Simulation summary

Q: What does r2SCAN give for the calcium magnesium rhodium germanide CaMgRh2Ge2 [P4mm, No. 99]?
A: The interband ε_2 at 0.5 eV is 25, the interband ε_2 at 0.75 eV is 25, the interband ε_2 at 1 eV is 25, the interband ε_2 at 1.25 eV is 21, the interband ε_2 at 1.5 eV is 18 and the interband ε_2 at 2 eV is 15.

Q: What does r2SCAN give for intermetallic SrPtZnGa2 [I-4m2, No. 119]?
A: The interband ε_2 at 0.5 eV is 66, the interband ε_2 at 0.75 eV is 39, the interband ε_2 at 1 eV is 20, the interband ε_2 at 1.25 eV is 14, the interband ε_2 at 1.5 eV is 14 and the interband ε_2 at 2 eV is 9.9.

Q: What does r2SCAN give for the scandium chromium carbide ScCr2C2 [Fddd, No. 70]?
A: The interband ε_2 at 0.5 eV is 76, the interband ε_2 at 0.75 eV is 41, the interband ε_2 at 1 eV is 34, the interband ε_2 at 1.25 eV is 27, the interband ε_2 at 1.5 eV is 22 and the interband ε_2 at 2 eV is 15.

Q: What does r2SCAN give for CaAu3Ga [Pa-3]?
A: The interband ε_2 at 3 eV is 8.3 and the interband ε_2 at 5 eV is 5.3.

Q: What does r²SCAN+rVV10 give for the barium strontium iridium germanide BaSrIrGe [R3m, No. 160]?
A: The interband ε_2 at 3 eV is 5.1 and the interband ε_2 at 5 eV is 3.7.

Q: What does r2SCAN give for Nb3SiC [Cmcm]?
A: The interband ε_2 at 3 eV is 14 and the interband ε_2 at 5 eV is 10.

Task: estimate the r2SCAN result for CaAu2Ga2 [I4/mmm].
Answer: interband ε_2 at 0.5 eV 56, interband ε_2 at 0.75 eV 30, interband ε_2 at 1 eV 23, interband ε_2 at 1.25 eV 31, interband ε_2 at 1.5 eV 23 and interband ε_2 at 2 eV 15

Q: What does r2SCAN give for the yttrium rhodium iridium silicide Y2RhIr3Si4 [P-4m2, No. 115]?
A: The interband ε_2 at 0.5 eV is 27, the interband ε_2 at 0.75 eV is 27, the interband ε_2 at 1 eV is 29, the interband ε_2 at 1.25 eV is 24, the interband ε_2 at 1.5 eV is 18 and the interband ε_2 at 2 eV is 15.

Q: What does r2SCAN give for intermetallic YPdGa5 [P4/mmm, No. 123]?
A: The interband ε_2 at 3 eV is 16 and the interband ε_2 at 5 eV is 7.2.

Q: What does r2SCAN give for intermetallic Y3RhIn5 [P-62m, No. 189]?
A: The interband ε_2 at 3 eV is 16 and the interband ε_2 at 5 eV is 7.8.

Q: What does r2SCAN give for the calcium yttrium sulfide CaY6S8 [Fm-3m, No. 225]?
A: The interband ε_2 at 0.5 eV is 1.6, the interband ε_2 at 0.75 eV is 0.67, the interband ε_2 at 1 eV is 0.61, the interband ε_2 at 1.25 eV is 3.6, the interband ε_2 at 1.5 eV is 3.2 and the interband ε_2 at 2 eV is 0.89.

Task: estimate the r2SCAN result for intermetallic MgNbAu2 [P4/mmm, No. 123].
Answer: interband ε_2 at 0.5 eV 36, interband ε_2 at 0.75 eV 38, interband ε_2 at 1 eV 26, interband ε_2 at 1.25 eV 19, interband ε_2 at 1.5 eV 16 and interband ε_2 at 2 eV 16

Task: estimate the r2SCAN result for LaPtCuSi2 [I-4m2].
Answer: interband ε_2 at 3 eV 9.9 and interband ε_2 at 5 eV 9.1

Q: What does r2SCAN give for ScRh5 [Cmmm]?
A: The interband ε_2 at 0.5 eV is 125, the interband ε_2 at 0.75 eV is 85, the interband ε_2 at 1 eV is 70, the interband ε_2 at 1.25 eV is 58, the interband ε_2 at 1.5 eV is 46 and the interband ε_2 at 2 eV is 31.

Q: What does r²SCAN+rVV10 give for intermetallic In4Bi5 [C2/m, No. 12]?
A: The interband ε_2 at 0.5 eV is 230, the interband ε_2 at 0.75 eV is 114, the interband ε_2 at 1 eV is 67, the interband ε_2 at 1.25 eV is 42, the interband ε_2 at 1.5 eV is 27 and the interband ε_2 at 2 eV is 11.

Q: What does r2SCAN give for intermetallic HfZr3Cu2 [P4/mmm, No. 123]?
A: The interband ε_2 at 0.5 eV is 85, the interband ε_2 at 0.75 eV is 54, the interband ε_2 at 1 eV is 42, the interband ε_2 at 1.25 eV is 34, the interband ε_2 at 1.5 eV is 28 and the interband ε_2 at 2 eV is 19.

Task: estimate the r2SCAN result for intermetallic Y2MgHf [P4/mmm, No. 123].
Answer: interband ε_2 at 3 eV 9.5 and interband ε_2 at 5 eV 4.0

Q: What does r2SCAN give for intermetallic Zr2Ni6Al [P-3m1, No. 164]?
A: The interband ε_2 at 3 eV is 16 and the interband ε_2 at 5 eV is 7.6.

Task: estimate the r2SCAN result for MgAl2Si2 [P-3m1].
Answer: interband ε_2 at 3 eV 45 and interband ε_2 at 5 eV 7.4

Q: What does r2SCAN give for the ruthenium aluminum silicide Ru2AlSi [Fm-3m, No. 225]?
A: The interband ε_2 at 0.5 eV is 9.1, the interband ε_2 at 0.75 eV is 2.6, the interband ε_2 at 1 eV is 1.4, the interband ε_2 at 1.25 eV is 0.94, the interband ε_2 at 1.5 eV is 0.82 and the interband ε_2 at 2 eV is 3.1.

Q: What does r2SCAN give for intermetallic YScAl2 [Fm-3m, No. 225]?
A: The interband ε_2 at 3 eV is 17 and the interband ε_2 at 5 eV is 6.0.

Q: What does r²SCAN+rVV10 give for the yttrium gold telluride YAuTe2 [Amm2, No. 38]?
A: The interband ε_2 at 0.5 eV is 0.77, the interband ε_2 at 0.75 eV is 5.9, the interband ε_2 at 1 eV is 4.3, the interband ε_2 at 1.25 eV is 4.8, the interband ε_2 at 1.5 eV is 8.7 and the interband ε_2 at 2 eV is 10.

Q: What does r2SCAN give for the yttrium manganese aluminum carbide Y2MnAlC [P4/mmm, No. 123]?
A: The interband ε_2 at 3 eV is 12 and the interband ε_2 at 5 eV is 5.0.

Q: What does r2SCAN give for intermetallic Cu3Au8Zn2 [Cmmm, No. 65]?
A: The interband ε_2 at 0.5 eV is 88, the interband ε_2 at 0.75 eV is 51, the interband ε_2 at 1 eV is 34, the interband ε_2 at 1.25 eV is 29, the interband ε_2 at 1.5 eV is 17 and the interband ε_2 at 2 eV is 7.9.

Task: estimate the r2SCAN result for the yttrium palladium arsenide YPd7As2 [I4/mmm, No. 139].
Answer: interband ε_2 at 0.5 eV 37, interband ε_2 at 0.75 eV 21, interband ε_2 at 1 eV 16, interband ε_2 at 1.25 eV 16, interband ε_2 at 1.5 eV 20 and interband ε_2 at 2 eV 24

Task: estimate the r2SCAN result for intermetallic Ag3Au2Zn4 [C2/m, No. 12].
Answer: interband ε_2 at 3 eV 9.4 and interband ε_2 at 5 eV 3.6

Q: What does r²SCAN+rVV10 give for Cs2HgGaI3 [Immm]?
A: The interband ε_2 at 3 eV is 1.5 and the interband ε_2 at 5 eV is 3.2.

Q: What does r2SCAN give for MgPtCuGa [F-43m]?
A: The interband ε_2 at 3 eV is 13 and the interband ε_2 at 5 eV is 6.4.

Q: What does r2SCAN give for intermetallic MgZrAu2 [P4/mmm, No. 123]?
A: The interband ε_2 at 3 eV is 8.3 and the interband ε_2 at 5 eV is 7.5.

Q: What does r2SCAN give for Ti3NiRh2GaAl2 [Amm2, No. 38]?
A: The interband ε_2 at 3 eV is 21 and the interband ε_2 at 5 eV is 10.

Task: estimate the r2SCAN result for intermetallic NbPd6Al [P4/mmm, No. 123].
Answer: interband ε_2 at 0.5 eV 11, interband ε_2 at 0.75 eV 26, interband ε_2 at 1 eV 55, interband ε_2 at 1.25 eV 52, interband ε_2 at 1.5 eV 44 and interband ε_2 at 2 eV 36

Q: What does r2SCAN give for La2IrPd [Amm2]?
A: The interband ε_2 at 0.5 eV is 28, the interband ε_2 at 0.75 eV is 16, the interband ε_2 at 1 eV is 15, the interband ε_2 at 1.25 eV is 22, the interband ε_2 at 1.5 eV is 24 and the interband ε_2 at 2 eV is 24.